First-principles data

A Zn atom (bonded to 4 O; 3.20 Å from the defect) at an O vacancy (charge 0; the missing O was bonded to 2 Ga and 1 Zn; nearest metals Zn at 1.6 Å, Ga at 1.8 Å, Ga at 1.8 Å, Zn at 3.2 Å and In at 3.4 Å) in amorphous InGaZnO4 (cooled at 270 K/ps) was studied in LAK on r2SCAN geometries (remark: such values missed their lab check; a learned potential made the glass), where its C_Q(⁶⁷Zn) equals 21.0 MHz. N_i diffusion in Rh [Fm-3m] was studied in r2SCAN+rVV10 on rescaled r2SCAN geometries (remark: the same calculation in r2SCAN missed its lab check on diffusivities), where its classical energy barrier to three-dimensional migration (no ZPE) equals 1.28 eV and its migration energy E_m for three-dimensional diffusion including r2SCAN ZPE equals 1.28 eV. a free-standing Hf0.5Zr0.5O2 slab (parent phase: polar orthorhombic Pca21, orientation: (010), cation layers: 6) (P ∥ c, alt. Hf/Zr planes, O swapped for 2 F on both sides, 1× per side per 27 Å²) was studied in one-shot HSE06 on r2SCAN+rVV10 orbitals and geometries (remark: not checked against measurements), where its surface energy σ (mean of both faces, relative to the crystal and free HF and H2O at 0 K) equals 0.3 J/m², its E_form referenced to monoclinic P21/c bulk and free molecular HF and H2O at 0 K equals 161.5 meV per cation, its energy of the uncleaved crystal above the bulk monoclinic phase (space group P21/c) equals 66.1 meV per cation, its energy of the exchange reaction between the bare film and HF, evolving H2O, per O replaced by 2 F (negative if exothermic) equals -2.466 eV and its IE shift vs. bare film (from bulk E_v, avg. of both faces) equals 1.19 eV. Within RPBE//rev-vdW-DF2, EtCpH adsorbed on Ir(111) (EtCpH: 1-ethylcyclopentadiene) (remark: the same calculation in rev-vdW-DF2 missed its lab check) is found to have an adsorption energy, with more negative values meaning stronger binding of -0.65 eV and an E_form using CH4 gas and H2 gas as references of 7.30 eV. A full inhibitor layer of (3-aminopropyl)triethoxysilane (bound by APTES → SiC9H22NO3* + H*, opening a bond of the surface) on amorphous Si3N4 film surface with NH2 and NH site densities of 4.3 and 4.3 nm⁻², respectively (1.16 nm² surface unit cell, packing density 1.7 molecules/nm²) was studied in r2SCAN+rVV10 (remark: one patch of a glass that a learned potential made; sensitive to the site; the slab has a lower form; this layer may not form), where its largest opening diameter after removal of the most weakly bound molecule equals 6.3 Å, its van der Waals surface coverage equals 0.80, its maximum pinhole diameter equals 3.4 Å and its average layer height above the surface, taken at the molecules' uppermost atoms equals 8.4 Å. AlN in the wurtzite structure (σ = 0) was studied in LDA, where its ε_⊥(0) relative to c at fixed strain equals 8.05 and its static dielectric constant along c at fixed strain equals 9.53. Within r2SCAN on r2SCAN+rVV10 geometries, a surface Mo atom (bonded to 10 Mo, and to C of the adsorbate; 0.1 Å above the adsorbate-free surface's top heavy atom) beside the adsorbed product of the step OMe* → H2C=O* + H* (earlier: OMe is adsorbed alone) on pristine molybdenum (110) substrate (surface concentration Γ = 0.89 nm⁻²) (remark: the product may have lower forms) is found to have a Q_Bader of Mo (ground state) of 0.17 e and a Bader charge of Mo with the core hole (hole charge included) of -0.26 e. Within LAK on r2SCAN geometries, an O atom (bonded to 2 In, 1 Ga and 1 Zn at 1.82 to 2.45 Å) in amorphous In-Ga-Zn-O (In:Ga:Zn = 2:1:1) (quenched structure 5, no defects) (remark: such values missed their lab check; a learned potential made the glass; the sign means little, as η is near 1) is found to have an oxygen-17 quadrupolar coupling C_Q of -2.77 MHz. Within r2SCAN+rVV10, ZrO2:Si (Pca2₁, Si on 6.25% of cation sites) (0 GPa, Zr30Si2O64 quasirandom supercell, single configuration, single domain, 1-axis on the long axis, 3-axis on the polarization vector as defined from cubic fluorite) (remark: not checked against measurements) is found to have a d33,f of a substrate-clamped film along the c axis of -4.56 pm/V. The initial uptake of tricarbonyl(trimethylenemethane)ruthenium after the inhibitor aniline (100 Pa; a layer with a one-molecule gap in each cell wherever it stays) on bare Mo(110) as against amorphous SiO2 with 4.1 × 10¹⁴ OH/cm² (p_precursor = 10 Pa) was studied in transition-state theory on optB88-vdW//r2SCAN+rVV10 (no better than guessing on published processes) (remark: r2SCAN+rVV10 missed its lab check on sticking probabilities; first steps on ideal surfaces, not a film's selectivity; one patch of a glass that a learned potential made; the reference surface relaxed to a lower form; the slab has a lower form; this approach missed its lab check on selectivity; uptake on Mo(110) may be too high), where its log10 of the uptake rate ratio of Mo(110) to SiO2 at 150 °C equals 4.6. Ba-doped tetragonal (P42/nmc) HfO2 with Ba on 9.38% of cation sites and compensating vacancies on 4.69% of O sites (zero pressure, one Hf29Ba3O61 SQS) was studied in r2SCAN+rVV10 (remark: the tetragonal cell is distorted, and is tetragonal only on average), where its mass per unit volume equals 9.947 g cm⁻³ and its effective polar phonon frequency equals 241 cm-1. gaseous MoCp(NH2)2⁺ (triplet, cation of: diamido(cyclopentadienyl)molybdenum) was studied in B2GP-PLYP-D3(BJ)//ωB97X-D3(BJ) (remark: a ground state's spin is unsure), where its singlet–triplet splitting ΔE_ST (singlet minus triplet, no ZPE) equals 0.15 eV.